Simulation summary

crystal & case & functional & remark & activation free energy at 25 °C (largest rise from the reactants or any earlier minimum) [kJ mol⁻¹] & log10 of the reaction rate per bond in 1/s from the Eyring equation at 25 °C with 1 M etchant & log10 of the dilute-limit bimolecular TST rate constant per bond in M⁻¹ s⁻¹ at 25 °C \\
\hline
Ge-Si oxidation reaction of GeHF$_2$-SiH$_3$ (a molecular model of SiGe) with aqueous peroxyacetic acid & microsolvated by 3 additional H2O, c(etchant) = 1 mol/L, oxidation in multiple steps & ωB97M-V/SMD//B3LYP-D4 & this method missed its lab check; ωB97M-V's barriers for Ge and SiGe are far above those from measured etch rates & 78.9 & -1.0 & -1.0 \\